DFT results

PtTa₃ (space group Pm3̄n, no. 223)
functional: r2SCAN meta-GGA
shear modulus: 109 GPa
Young's modulus: 283 GPa

Bi₄As₂S₃ (space group P3̄m1, no. 164), interstitial O atom (Oᵢ)
functional: the study of a defect (r2SCAN+rVV10, against HSE06's band edges)
defect's formation energy in mid-gap, under the growth that favours it: 1.06 eV
interstitial's formation energy in mid-gap, from its element: -1.30 eV

C15 Laves phase V₂Ta
functional: DFT-LDA
net moment: 0.00 μB/atom

WAs₂ (space group C2/m, no. 12), (201̄) facet, slab: large
functional: r2SCAN meta-GGA
adsorption energy of O by r2SCAN: 0.36 eV

HfScN₂ (space group P6₃/mmc, no. 194)
functional: r2SCAN meta-GGA
remark: the magnetic order is undecided
net moment: 0.05 μB/atom

Hg₃Zr₅ (space group I4/mcm, no. 140), (301) facet
functional: r2SCAN meta-GGA
work function: 3.76 eV

InAuO₂ (space group P6₃/mmc, no. 194)
functional: r2SCAN meta-GGA
energy of formation: -1.17 eV/atom

IrHf₃ (space group I4̄2m, no. 121)
functional: r2SCAN meta-GGA
theoretical band gap: 0.00 eV

IrB (space group P6̄m2, no. 187)
functional: r2SCAN meta-GGA
density: 15.67 g/cm³
energy above competing phases: 44 meV/atom
cohesive energy: 6.84 eV/atom
states at Fermi level: 0.41 per eV per atom

Cd₂GeAs₄ (space group Pnma, no. 62), interstitial H atom (Hᵢ)
functional: the study of a defect (r2SCAN, against HSE06's band edges)
defect's formation energy in mid-gap, under the growth that favours it: 1.59 eV

Cu2NiF9 (space group P321)
functional: r2SCAN meta-GGA
volume: 11.5 Å³/atom

hexagonal GaNiMn (space group P6₃/mmc, no. 194), (101̄2) facet
functional: BEEF-vdW, on RPBE's structures
adsorption energy of O by BEEF-vdW: -0.38 eV
adsorption energy of N by BEEF-vdW: -0.36 eV
adsorption energy of N less that of O by BEEF-vdW: 0.01 eV

Mo₃BaSe₃ (space group P6₃/m, no. 176), (101̄0) facet
functional: r2SCAN meta-GGA
work function: 2.56 eV

SrGe2 (space group Pnma)
functional: r2SCAN+rVV10
shear modulus: 24 GPa
Young's modulus: 60 GPa

In7AlAs8 (space group F-43m), Zn on Al's site
functional: the study of a defect (r2SCAN+rVV10, against HSE06's band edges)
defect's formation energy in mid-gap, under the growth that favours it: 0.13 eV
defect's formation energy in mid-gap on its cheapest site, under the growth that favours it: 0.13 eV

ZnNi₄Ce (space group P6̄m2, no. 187)
functional: r2SCAN+rVV10
volume: 13.8 Å³/atom

Zr₂BiO₂ (space group P3̄m1, no. 164), (101̄0) facet
functional: r2SCAN+rVV10
remark: perhaps lowered by a distortion
surface energy: 0.75 J/m2

AlCu₉Sr₂ (space group Cmmm, no. 65)
functional: r2SCAN meta-GGA
shear modulus: 37 GPa
Young's modulus: 97 GPa

InY₂Ge₂ (space group Cmmm, no. 65), (151) facet
functional: r2SCAN meta-GGA
work function: 3.46 eV

Ga₃Zr₄Ge (space group Pmm2, no. 25)
functional: r2SCAN meta-GGA
elongation of the equilibrium shape: 1.06
flatness of the equilibrium shape: 1.01
mean surface energy of the equilibrium shape: 1.72 J/m²
formation energy of a 5 nm particle: -0.522 eV per atom
sphericity of the equilibrium shape: 0.91

SnIn₂ZnSb₄ (space group I4̄2m, no. 121), interstitial Se atom (Seᵢ)
functional: the study of a defect (r2SCAN, against HSE06's band edges)
defect's formation energy in mid-gap, under the growth that favours it: 2.19 eV
interstitial's formation energy in mid-gap, from its element: 0.89 eV

BaTiAs₂O₈ (space group C2/m, no. 12), (101) facet
functional: r2SCAN meta-GGA
surface energy: 0.56 J/m2

InHgAsSe (space group R3m, no. 160), (011̄8) facet
functional: r2SCAN meta-GGA
surface energy: 0.40 J/m2

ordered Hg₀.₂₅Zn₀.₇₅Se (space group Pmn2₁, no. 31)
functional: r2SCAN+rVV10
energy of formation: -0.67 eV/atom

WSn₁₁Sr₄O₁₆ (space group P1, no. 1)
functional: r2SCAN meta-GGA
shear modulus: 19 GPa
Young's modulus: 48 GPa

ordered Mg₀.₅Zn₀.₅SnAs₂ (space group I4̄, no. 82), Ge incorporated on the As sublattice (Ge_As)
functional: r2SCAN+rVV10, against HSE06's band edges
defect's deepest level, from the nearer band edge: 0.30 eV
defect's acceptor level, above the valence-band top: 0.30 eV
defect's classical barrier to capture: 0.65 eV
peak energy of the acceptor's emission: 0.56 eV

Mg8Se7S (space group F-43m)
functional: r2SCAN meta-GGA
depth of the self-trapped hole's level: 0.61 eV
hole self-trapping energy: 0.09 eV

NbZrCF (space group R3m, no. 160)
functional: r2SCAN meta-GGA
net moment: 0.00 μB/atom

Mg17Al11Pb (space group Cm)
functional: r2SCAN meta-GGA
theoretical band gap: 0.00 eV

Pd₁₃Mo₃ (space group Amm2, no. 38), interstitial N atom (Nᵢ)
functional: r2SCAN meta-GGA
binding energy of one added N atom: 0.17 eV
volume that one added N atom takes up: 8.6 Å³
change of the cell's net moment with one N atom added: 0.00 μB

GaKSb₄ (space group Pnma, no. 62)
functional: HSE06 hybrid DFT
theoretical least direct gap: 0.82 eV
theoretical band gap with spin-orbit coupling: 0.72 eV
density: 4.93 g/cm³
energy above competing phases: -39 meV/atom

elpasolite GaKCs₂F₆
functional: r2SCAN+rVV10
density: 4.60 g/cm³
energy above competing phases: -42 meV/atom
cohesive energy: 4.23 eV/atom